Simulation summary

We ran TASK on Na2Ti3O7-type Li2Ti3O7 and found that its computed offset of the lowest direct gap above the band gap from the TASK meta-GGA is 0.02 eV.
When CdUO4 (Cmmm) is calculated with TASK, the computed offset of the lowest direct gap above the band gap from the TASK meta-GGA is 0.05 eV.